First-principles data

Crystal & System & Method & Remark & Result \\
\hline
Si$_{0.5}$Ge$_{0.5}$(100) with each Si–Ge dimer capped by OH at Si and H at Ge, alternating sides along the row & etch step (*GeH)(*Si)2Si(OH) + HF(g) + H2O(g) → (*Si)2SiF(OH) + *GeH2 + H2O(g) (HF breaking the Si-Ge dimer bond, with H2O as the proton's relay), Si site, nearest neighbors before the step: O 1.66 Å, Si 2.35 Å, Si 2.36 Å, Ge 2.47 Å, bond broken: 2.47 Å, cell area: 1.22 nm² & RPBE//r2SCAN+rVV10 & r2SCAN+rVV10 missed its lab check on barriers; one random arrangement of the alloy & barrier height above the first point on the reaction path 1.18 eV; TS energy relative to isolated reactants 0.51 eV; E(TS) − E(adsorbed products) 1.46 eV; effective barrier (largest energy rise from an earlier to a later state along the pathway, including desorption) 1.18 eV \\
Si(110) with H termination away from the reaction site & reaction GeH4(g) → GeH3* + H* (dissociative adsorption) at two top atoms that face each other across a trough (bare Si and bare Si), surface cell area 1.25 nm² & HSE06-D3(BJ)//r2SCAN+rVV10 & r2SCAN+rVV10 missed its lab check on barriers; a barrierless path may exist; the saddle may be that of another motion & activation energy from the adsorbed state 0.03 eV; E$_{TS}$ relative to separated reactants -0.22 eV; E$_a$,rev 2.43 eV; E$_a$,overall (largest energy increase from any state to a later one) 0.03 eV \\
Ge(111), with one F on each top Ge atom & etch step (*Ge)2GeF2 + H2O(g) → (*Ge)GeF2(OH) + *GeH (H2O breaking the Ge-Ge back bond; once the site has reacted with 1 F2), 1.25 nm² cell & HSE06-D3(BJ)//r2SCAN+rVV10 & r2SCAN+rVV10 missed its lab check on barriers; an adsorbed atom starts beneath the surface & activation energy from the adsorbed state 1.29 eV; TS energy relative to isolated reactants 0.81 eV; E$_a$,rev 0.52 eV \\
β-Si$_3$N$_4$(0001) (NH$_2$: 6.0 nm⁻², NH: 6.0 nm⁻²) & etch step (*N)2(*NH)SiF + HF(g) + H2O(g) → (*N)2SiF2···*NH2 + H2O(g) (HF adding across the Si-N back bond (to *NH), with H2O as the proton's relay; biaxially strained by +4%), 1.62 nm² supercell & HSE06-D3(BJ)//r2SCAN+rVV10 & r2SCAN+rVV10 missed its lab check on barriers; the saddle covers only part of the step & activation energy from the adsorbed state 1.38 eV; effective barrier (largest energy rise from an earlier to a later state along the pathway, including desorption) 1.39 eV \\
α-cristobalite SiO$_2$(101) with 4.9 single Si-OH groups per nm² & reaction O-Cu(acac)* + H2O → O-Cu(OH)* + Hacac (co-reactant's ligand exchange; following O-H* + Cu(acac)2 → O-Cu(acac)* + Hacac; the grafted Cu is bonded to one O of the surface), surface cell area 1.63 nm² & r2SCAN+rVV10 & this method missed its lab check on barriers; a higher saddle may lie on the way; the saddle may be that of another motion & activation energy from the adsorbed state 1.26 eV; E$_{TS}$ relative to separated reactants 0.28 eV; reverse activation barrier measured from the adsorbed final state 0.09 eV; overall reaction barrier, maximum energy rise from any state to a subsequent state, including product desorption 1.99 eV \\
chlorine-terminated Ge(001)-2×1 surface & reaction Sn (second layer) + Ge (top layer) → Sn (top layer) + Ge (second layer) (direct exchange between the top two layers; the two bonded atoms swap places directly, with no adatom or vacancy to help), surface cell area 2.56 nm² & r2SCAN+rVV10 & not checked against measurements; a structure isn't fully relaxed & E$_a$ 2.27 eV; E$_a$,rev 2.49 eV \\
AlN(000-1)-(2×2)-Al_ad, clean surface & reaction B(C2H5)3(g) → B(C2H5)2* + C2H5* (dissociative adsorption; B(C2H5)2 goes to the N rest atom and C2H5 to the Al adatom) at an adatom and the nearest rest atom (bare Al and bare N), surface cell area 1.00 nm² & ωB97M-V//r2SCAN+rVV10 & r2SCAN+rVV10 missed its lab check on barriers & activation energy from the adsorbed state 0.49 eV; E$_{TS}$ relative to separated reactants -1.33 eV; E$_a$,rev 2.11 eV; E$_a$,overall (largest energy increase from any state to a later one) 0.49 eV \\
hydroxylated rutile SnO$_2$ (110) surface with terminal and bridging OH densities of 4.7 and 4.7 nm⁻² respectively & reaction O-H* + Sn(tBu)(NMe2)3 → O-Sn(tBu)(NMe2)2* + HNMe2 (first ligand exchange), surface cell area 1.29 nm² & r2SCAN+rVV10 & this method missed its lab check on barriers; no saddle was found; sensitive to the slab's thickness; the barrier from the intact adsorbed state is unknown & activation energy relative to the initial point of the path 0.00 eV; overall reaction barrier, maximum energy rise from any state to a subsequent state, including product desorption 0.92 eV \\
clean InP(110) surface & etch step COF2(g) → COF (on 1 P) + F (on 1 In) (COF2 breaking its C-F bond), surface unit cell of 1.47 nm² & rev-vdW-DF2//r2SCAN+rVV10 & not checked against measurements; the path starts from an adduct; the saddle covers only a later part of the step & activation energy from the adsorbed state 0.02 eV; transition state energy with respect to the separated reactants -0.60 eV; E$_a$,overall (largest rise from any state to a later one) 0.02 eV \\
hydroxylated Al$_2$O$_3$(0001) of the α phase, with 15.3 bridging OH groups per nm² & reaction O-H* + B(OEt)3 → O-B(OEt)2* + EtOH (first ligand exchange), 1.37 nm² surface cell & RPBE//r2SCAN+rVV10 & r2SCAN+rVV10 missed its lab check on barriers & activation energy from the adsorbed state 0.99 eV; TS energy relative to isolated reactants 1.40 eV; E(TS) − E(adsorbed products) 0.90 eV; effective barrier with desorption included (largest climb from any state to a later one along the reaction path) 1.40 eV \\
fluorine-terminated m-ZrO$_2$(-111) with a F surface density of 18.0 nm⁻² & ligand transfer F* + SiCl4 → Cl* + SiFCl3, which hands Cl to a top Zr atom (originally bonded to 5 F and 3 O; already with 1 Cl in place of as many F), surface unit cell of 1.33 nm² & r2SCAN+rVV10 & this method missed its lab check on barriers; a higher saddle may lie on the way; the starting surface has a lower form; the surface is metastable, as it has a lower form & activation energy from the adsorbed state 1.19 eV; transition state energy with respect to the separated reactants 0.73 eV; reverse reaction barrier with the products still adsorbed 0.54 eV \\
La$_2$Si$_2$O$_7$ glass & reaction Si-O + NH3 → Si-NH2 + H-O of one molecule with one Si-O bond, mean value for 2 representative bonds & r2SCAN+rVV10 & barely checked against measurements; a learned potential made the glass; probably about 0.2 eV too low, to judge by coupled cluster on molecules; the search is unsure in glasses with a metal; at some sites the attacked bond doesn't fully break; a higher saddle may lie on the way; includes the molecule's move from another atom, where it may react more easily & E$_{act}$ with respect to the molecule's most favorable state next to the bond 1.82 eV \\
clean SrO-terminated (001) surface of tetragonal SrTiO$_3$ & etch step CF3I(g) → CF3 (on 1 O and 2 Sr) + I (on 2 Sr), with the surface's Ti-O, Sr-O and Sr-O parted (CF3I breaking its C-I bond), surface unit cell of 1.21 nm² & rev-vdW-DF2//r2SCAN+rVV10 & not checked against measurements & activation energy from the adsorbed state 1.65 eV; transition state energy with respect to the separated reactants 0.77 eV; reverse reaction barrier 4.09 eV \\
fluorine-terminated m-HfO$_2$(-111) with a F surface density of 18.3 nm⁻² & etch step HCl(g) → Cl (on 1 Hf) + H (on 1 O), with the surface's Hf-F and Hf-F formed, and O-Hf and Hf-F parted (HCl splitting its H-Cl bond, starting over Hf and O), surface unit cell of 1.31 nm² & RPBE//r2SCAN+rVV10 & not checked against measurements; a higher saddle may lie on the way; the saddle covers only a later part of the step; the surface is metastable, as it has a lower form & activation energy from the adsorbed state 1.17 eV; transition state energy with respect to the separated reactants 1.42 eV; E$_a$,overall (largest rise from any state to a later one) 1.49 eV \\
otherwise bare InAs(110) & reaction H2(g) + Cl* → H* + HCl(g) (exchange with a surface group; the molecule's H atom bonds to the surface group's Cl atom, and the rest of the molecule stays on the surface) at a surface In atom, neighbouring As site occupied by H, cell area 1.57 nm² & rev-vdW-DF2//r2SCAN+rVV10 & not checked against measurements; a lower path may exist & activation energy from the adsorbed state 1.60 eV; E$_{TS}$ relative to separated reactants 1.52 eV; reverse activation barrier measured from the adsorbed final state 0.51 eV \\
amorphous-phase InGaZnO$_4$ with a clean, unfunctionalized surface & etch step COF2(g) → COF (on 1 Ga and 1 O) + F (on 2 Zn), with the surface's O-Ga and In-O formed (COF2 breaking its C-F bond), 1.16 nm² supercell & RPBE//r2SCAN+rVV10 & not checked against measurements; a higher saddle may lie on the way; one patch of a glass that a learned potential made; the path starts from an adduct; the saddle covers only a later part of the step & activation energy from the adsorbed state 0.27 eV; TS energy relative to isolated reactants 0.50 eV; overall activation barrier ΔE‡ (largest uphill difference between any state and a subsequent one) 0.50 eV \\
ScF3(100) at its sixfold site & ligand transfer F* + Hacac → acac* + HF, which hands acac to a top Sc atom (originally bonded to 6 F), 1.62 nm² cell & r2SCAN+rVV10 & this method missed its lab check on barriers; a higher saddle may lie on the way; a lower path may exist; the barrier may be largely the molecule's release from another site; the saddle covers only part of the step & activation energy from the adsorbed state 0.69 eV; transition state energy with respect to the separated reactants -1.20 eV; reverse reaction barrier with the products still adsorbed 0.06 eV \\